Simulation summary

CoPtNi (112̄0) surface (P3m1, no. 156), 6.5 Å thick by DFT-PBEsol => magnetic moment 1.0 Bohr magnetons per atom
Fe₅Ni₂ (1 0 0) surface (C2/m, no. 12), 12.2 Å thick by DFT-r2SCAN => magnetic moment 2.2 Bohr magnetons per atom